First-principles data

According to PET-MAD-S 1.6+D3(BJ) (machine-learned potential), monoclinic BiSb$_{3}$Te$_{6}$ in Pm has a bulk modulus B$_{0}$ of 28 GPa. In the lab, Bi0.5Sb1.5Te3 (alloy, R-3m) shows a bulk modulus of 43.7 GPa (initial sample before powdering, 4 mass% excess Te, ultrasonic).